First-principles data

m-hafnium dioxide, Hf-site In paired with Hf-site Si, charge 0, spin 1/2, about C1 symmetry, nucleus: Si with 5 O at 1.67 to 1.84 Å, part of the defect, 1.73 Å from the atom with the most spin
functional: r2SCAN on HSE06 geometries
remark: a lower, rearranged state exists
net spin on the atom (in its Voronoi cell): -0.004 electrons

sinoite (disilicon dinitride oxide), N-site C paired with an O-on-N antisite, charge +1, spin 1/2, about C1 symmetry, nucleus: O with 3 Si at 1.76 to 1.80 Å, part of the defect, 2.8 Å from the atom with the most spin
functional: DD-PBE0 on HSE06 geometries
isotropic ¹⁷O hyperfine coupling a: 1.89 MHz
axial ¹⁷O hyperfine coupling b (A∥ = a + 2b): 0.18 MHz
quadrupole coupling eQVzz/h of ¹⁷O: 6.42 MHz
net spin on the atom (in its Voronoi cell): 0.000 electrons

Pd_6 on β-Si₃N₄(101̄0) (4.5 NH₂ nm⁻² and 4.5 NH nm⁻²), lowest-lying isomer found, unreacted with the support
functional: r2SCAN+rVV10
remark: this method missed its lab check; may include a change of the surface itself; an atom lies within the surface
binding energy per atom against isolated adatoms (positive if bound): 0.96 eV
energy to detach one atom as an isolated adatom: 1.15 eV

amorphous multicomponent oxide with In, Ga and Zn cations in a mole ratio of 1:2:1, O atom (bonded to 2 Ga and 1 Zn; 3.44 Å from the defect) at interstitial H (charge -1; as a hydroxyl; nearest metals Zn at 2.5 Å, Zn at 2.5 Å, Ga at 2.6 Å, Ga at 2.6 Å and Ga at 2.9 Å)
functional: r2SCAN
remark: not checked against measurements; a learned potential made the glass; metals trap two of the electrons, and in HSE06 such forms are almost never as stable as charge +1; includes a lasting rearrangement of the glass; without the cell's charged background, about 0.2 eV higher per unit of positive charge; with the core hole its sign may differ
initial-state O 1s binding-energy shift (relative to its element's mean in the defect-free film): -0.83 eV
initial-state O 1s binding-energy shift (relative to the same atom without the defect): -0.10 eV

MoCl₄* + H* → MoCl₃* + HCl* step on Si-terminated MoSi₂(112) (tetragonal phase) at 7.3 nm⁻² H precoverage, surface cell area 1.24 nm²
functional: rev-vdW-DF2
remark: this method missed its lab check on clean surfaces' barriers; the barrier may be too high, as the path starts above the reactants' lowest state; the surface itself rearranges; the layer rearranges into a higher form than its reference, and a lower one may exist; the barrier may be too low, as DFT didn't follow the whole path; only an estimate, as no saddle converged
activation barrier from the separately adsorbed reactants: 1.58 eV
energy of the transition state less that on the clean surface, both relative to the gas: 0.97 eV

alpha-cristobalite SiO₂ (101) surface carrying 4.9 × 10¹⁴ single silanols/cm², band of the Si-O stretch of OH bonded to Si (mixed with the bend of OH bonded to Si; motion of the slab's own bonds; the lower in wavenumber of 2 such; one mode per cell) at the reacting site after the step O-H* + Hf(MeCp)2Me(OMe) → O-Hf(MeCp)2Me* + MeOH, cell area 1.6 nm²
functional: rev-vdW-DF2
remark: not checked against measurements; the product may have lower forms
infrared intensity (per cell, field normal to the surface): 72 km/mol

interstitial H in a stack of amorphous Al2O3 between TiN(001) electrodes with 5.2 more O per nm², 4.4 Å from the electrode's outer plane at interface 1, in the amorphous Al2O3, 8.6×10¹³ per cm²
functional: r2SCAN
remark: one site in one model; includes another atom's leaving its site; only one void was searched; not checked against measurements
formation energy at the electrode's Fermi level (against H2 molecules): -0.82 eV

AlTiN₂ (I4₁/amd), He at a vacancy trap on the N sublattice, He surrounded by 2 Ti + 1 Al + 3 N, incl. vacancy formation, μ_He from gaseous He, μ_N of the removed atom from elemental N
functional: PBEsol on rescaled r2SCAN geometries
remark: not checked against measurements
solution energy (without zero-point energy): 7.33 eV
solution energy (with zero-point energy from r2SCAN): 7.46 eV

amorphous indium zinc oxide with an atomic In:Zn ratio of 2:1, In atom (bonded to 5 O; 3.84 Å from the defect) at an O vacancy (charge +2; the missing O was bonded to 3 In; nearest metals In at 2.3 Å, In at 2.7 Å, In at 2.8 Å, Zn at 2.9 Å and Zn at 3.0 Å)
functional: HSE06 on r2SCAN geometries
remark: such values missed their lab check, which had only other elements; a learned potential made the glass; includes a lasting rearrangement of the glass
quadrupole coupling C_Q of ¹¹⁵In: 358 MHz

gaseous ZrEtCl, name: chloro(ethyl)zirconium
functional: binary-encounter-Bethe (BEB) theory on G0W0 levels//ωB97X-D3(BJ)
remark: not checked against measurements; a ground state's spin is unsure
electron-impact ionization rate coefficient (Maxwellian electrons, kT = 2 eV): 1.7e-15 m³/s
electron-impact ionization rate coefficient (Maxwellian electrons, kT = 3 eV): 8.1e-15 m³/s
electron-impact ionization rate coefficient (Maxwellian electrons, kT = 5 eV): 3.6e-14 m³/s
electron-impact ionization rate coefficient (Maxwellian electrons, kT = 10 eV): 1.4e-13 m³/s

amorphous indium gallium oxide with an atomic In:Ga ratio of 1:1, O atom (bonded to 2 In and 1 Ga; 2.82 Å from the defect) at an O vacancy holding one H (charge -1; as H on metal; the missing O was bonded to 3 In and 1 Ga; nearest metals Ga at 1.7 Å, In at 2.0 Å, In at 2.4 Å, In at 2.7 Å and In at 2.9 Å)
functional: LAK on r2SCAN geometries
remark: such values missed their lab check; a learned potential made the glass; the structure isn't a minimum in HSE06; it may ionize in a larger cell; metals trap two of the electrons, and in HSE06 such forms are almost never as stable as charge +1
quadrupole coupling C_Q of ¹⁷O: 4.62 MHz

amorphous multicomponent oxide with In, Ga and Zn cations in a mole ratio of 1:1:4, O atom (of a hydroxyl; neighbours Zn at 1.99 Å (which has 4 O), In at 2.17 Å (6 O), Ga at 2.27 Å (5 O); H at 0.982 Å; 0.98 Å from the defect) at interstitial H (charge +1; as a hydroxyl; nearest metals Zn at 2.3 Å, Ga at 2.6 Å, Ga at 2.7 Å, In at 2.9 Å and Zn at 2.9 Å)
functional: HSE06 ΔSCF on r2SCAN geometries
remark: a learned potential made the glass; without the cell's charged background, about 0.2 eV higher per unit of positive charge
core-level O 1s binding-energy shift (relative to its element's mean in the defect-free film): 1.11 eV

aqueous-phase Hf–O bond scission in the HfO₂ cluster model Hf(OH)₃-OHf(OH)₃ by HO₂⁻ without O–O cleavage in the anion, 3 added explicit waters, c(etchant) = 1 mol/L, via initial addition of the new group to the metal
functional: ωB97M-V/SMD//B3LYP-D4
remark: this method missed its lab check; the metal has fewer neighbors than in many solids, so may react far more easily than its film; the metal may hold too few waters; ωB97M-V's barriers on metals are below measured ones; forms with a further bridge, which can be much lower, were left out
continuum solvation part of the Gibbs energy barrier at 25 °C: 18.2 kJ/mol
zero-point part of the Gibbs energy barrier at 25 °C: -3.3 kJ/mol
thermal enthalpy part of the Gibbs energy barrier at 25 °C: -1.8 kJ/mol
entropic (-TΔS) part of the Gibbs energy barrier at 25 °C: 0.7 kJ/mol

Ru(0001) surface with a monolayer of hydrogen adsorbed at fcc hollow sites, C atom (in a molecule with no bond to the surface; bonded to N and 2 C; C-N 1.38 Å, C-C 1.40 to 1.41 Å) of intact adsorbed benzotriazole, θ = 0.99 nm⁻²
functional: r2SCAN on r2SCAN+rVV10 geometries
Bader charge of C (ground state): 0.45 e

Ru(EtCp)2 adsorbed on Al-terminated RuAl(100) precovered with 22.3 Ru per nm², surface cell area 1.61 nm²
functional: r2SCAN+rVV10//rev-vdW-DF2
remark: the same calculation in rev-vdW-DF2 missed its lab check on clean surfaces; may include the slab's own magnetism; an adsorbate's ring lies on the surface, and has nearly left its metal; it may split as it lands; the search may have missed a lower arrangement of the layer; it binds differently on the clean surface
change in adsorption energy from the clean surface (positive if weaker): -4.50 eV

ordered In₀.₇₅Al₀.₂₅As (P4̄3m), In-site Au, chemically ordered alloy
functional: r2SCAN+rVV10 with HSE06 band edges
remark: a charge may not be stable
lowest stable charge: -2 e

interstitial H near the interface of ZrO2/SiO2 on Si(001), 0.7 Å into the amorphous SiO2 from interface 2, the first interface of SiO2 with ZrO2, bonded to 1 O at charge +1, bonded to 1 Zr at charge -1
functional: r2SCAN
remark: one site in one model; the H stays a proton, with its electrons on the stack's own atoms; its depth differs with its charge; the same calculation in HSE06 missed its lab check
effective correlation energy U (charge 0): -3.82 eV

niobium disilicide (P6₂22), Si-site W
functional: RPBE on r2SCAN geometries
remark: not checked against measurements
solution energy (against bulk W and bulk Si): 2.57 eV

SiH₃OCH₃(ads) → CH₃O(ads) + SiH₃(ads) on ZrSi₂(021) (Si termination, axis order c < a < b)
functional: r2SCAN+rVV10//rev-vdW-DF2
remark: not checked against measurements
reaction energy (each species adsorbed separately): -1.26 eV

Si₂H₆* → SiH₃SiH₂* + H* on Ru/Si-terminated RuSi(110) (CsCl-type) with 7.2 Cl per nm² already adsorbed, surface cell area 0.97 nm²
functional: harmonic transition-state theory on r2SCAN+rVV10//rev-vdW-DF2
remark: the same calculation in rev-vdW-DF2 missed its lab check on clean surfaces' barriers; the surface itself rearranges; the layer rearranges into a higher form than its reference, and a lower one may exist
log10 of the forward rate constant in s⁻¹ (200 °C): 3.5
log10 of the forward rate constant in s⁻¹ (300 °C): 5.2
log10 of the forward rate constant in s⁻¹ (400 °C): 6.3

bare Rh(111), band of the rock of CH3 bonded to three Rh (2 modes per cell) at the reacting site after the step InMe3 → InMe2* + Me*, 1.0 nm² cell
functional: rev-vdW-DF2
remark: such values missed their lab check in r2SCAN+rVV10; the product may have lower forms
harmonic wavenumber (intensity-weighted mean): 460 cm-1

a Si dangling bond (backed by two O and one Si) near the interface of SiO2 on Si(110), 1.4 Å into the amorphous SiO2 from interface 1, total charge 0, reaction: Si-F + H2O → Si-OH + HF
functional: r2SCAN+rVV10
remark: one path at one site in one model; a route with other bond changes is lower; not checked against measurements
forward barrier: 1.79 eV

single Mo adatom at a close-packed step of Au(100)
functional: r2SCAN+rVV10
remark: this method missed its lab check on metal adatoms; the adatom is metastable, as it's lower once it enters or rearranges the surface
adsorption energy at the step's foot, from the free atom (negative if bound): -3.446 eV

interstitial H near the interface of SiO2 on relaxed Si0.25Ge0.75(001), distance to interface 2 = 5.7 Å, in a-SiO₂, CN(O) = 1 at q = +1, CN(Si) = 1 at q = -1
functional: r2SCAN
remark: one site in one model; one charge is only metastable; its depth differs with its charge; the same calculation in HSE06 missed its lab check
transition level above valence band of Si0.25Ge0.75 (+1/-1): -0.11 eV
transition level above valence band of Si0.25Ge0.75 (0/-1): -0.71 eV

reaction Ti(CH3)2Cp2* → Ti(CH2)(CH3)Cp2* + H* on Si/Ti-terminated Ti5Si3(0001)
functional: harmonic transition-state theory on RPBE//rev-vdW-DF2
remark: a bond is so stretched that an adsorbate may be little more than its pieces; the program warned about an electronic state; an adsorbate's ring lies on the surface, and has nearly left its metal; only an estimate, as no saddle converged
log10 of the backward rate constant in s⁻¹ (300 °C, per site at unit coverages): -2.7

gaseous CI2, name: diiodomethylene
functional: binary-encounter-Bethe (BEB) theory on G0W0 levels//ωB97X-D3(BJ)
remark: not checked against measurements
electron-impact ionization rate coefficient (Maxwellian electrons, kT = 2 eV): 7.4e-16 m³/s
electron-impact ionization rate coefficient (Maxwellian electrons, kT = 3 eV): 5.1e-15 m³/s
electron-impact ionization rate coefficient (Maxwellian electrons, kT = 5 eV): 2.7e-14 m³/s
electron-impact ionization rate coefficient (Maxwellian electrons, kT = 10 eV): 1.2e-13 m³/s

one tungsten adatom on a 1×1 commensurate palladium overlayer two atomic layers thick on Cu(100)
functional: r2SCAN+rVV10
remark: not checked against measurements; a lower site may have been missed; the adatom is metastable, as it's lower once it enters or rearranges the surface; it may sink or react before it hops; the adatom is partly embedded, or the surface buckles under it; probably depends on the cell's size; the added element's arrangement is assumed
barrier for exchange with a surface atom: 0.150 eV

MnCl₂ (101̄4), reaction Mn* + 2 Cl* + dmpe(g) → Mn vacancy + MnCl2(dmpe)(g) (dmpe = 1,2-bis(dimethylphosphino)ethane) at a top Mn atom (originally bonded to 5 Cl), 1.58 nm² surface cell
functional: ωB97M-V//r2SCAN+rVV10
remark: not checked against measurements
overall reaction energy per atom removed: 1.26 eV

monoclinic (P21/c) HfO₂ with La on 12.5% of the cation sites and compensating vacancies on 3.12% of the O sites, with the dopants filling adjacent cation planes in turn, normal to the polar phase's a axis, relaxed lattice, Hf₂₈La₄O₆₂ simulation cell
functional: LDA
mean static permittivity (at fixed strain): 19.0
lowest principal static permittivity (at fixed strain): 15.8
middle principal static permittivity (at fixed strain): 19.9
highest principal static permittivity (at fixed strain): 21.2

amorphous In2O3, O atom (bonded to 4 In at 2.13 to 2.51 Å), defect-free, quenched sample 7
functional: HSE06 on r2SCAN geometries
remark: such values missed their lab check; a learned potential made the glass
quadrupole coupling C_Q of ¹⁷O: 3.46 MHz

zincblende gallium monoarsenide, Ga-site Co, charge -1, spin 3/2, about Td symmetry, nucleus: As with 4 Ga at 2.45 to 2.46 Å, 10.12 Å from the atom with the most spin, mean of 12 alike
functional: DD-PBE0 on HSE06 geometries
quadrupole coupling eQVzz/h of ⁷⁵As: -1.52 MHz
net spin on the atom (in its Voronoi cell): 0.003 electrons

hexagonal La2O3 (P-3m1), N on O's site next to Si on La's site, in its lowest form at each charge
functional: r2SCAN
remark: not checked against measurements
relaxation volume (charge +2, Fermi level at the valence band top): -2.9 Å³
relaxation volume (charge +2, Fermi level at the conduction band bottom): -2.4 Å³
slope of the formation energy with tensile biaxial strain in the (001) plane (charge +2, Fermi level at the valence band top): 221 meV/%
slope of the formation energy with tensile strain under uniaxial stress along [100] (charge +2, Fermi level at the valence band top, minimum over orientations): -50 meV/%
slope of the formation energy with tensile strain under uniaxial stress along [100] (charge +2, Fermi level at the valence band top, maximum over orientations): 105 meV/%